Calculated properties

- reconstructed amorphous SiO₂ with free OH, plus 5.5 HF per nm², recoil ejection of OSiF2(OH) from the surface, OSiF₂(OH) with 1 O-Si bond to the surface given a translational kick straight out along the normal, its O starting 2.54 Å under the highest atom, in a 1.45 nm² cell at 0 K: PBEsol on r²SCAN geometries (remark: not checked against measurements; a learned potential made the glass) unrelaxed removal energy of neutral OSiF₂(OH) (all atoms fixed) 7.78 eV
- monoclinic hafnium oxide (P2₁/c), (Si(Hf)–Y(Hf)) defect complex, charge 0, spin 1/2, about C1 symmetry, nucleus: Si with 5 O at 1.67 to 1.84 Å, part of the defect, 2.95 Å from the atom with the most spin: DD-PBE0 on HSE06 geometries (remark: a lower, rearranged state exists; the isotropic part lacks core polarization) isotropic hyperfine interaction with the ²⁹Si nucleus 17.2 MHz, axial component b of the ²⁹Si hyperfine tensor (A∥ = a + 2b) -0.38 MHz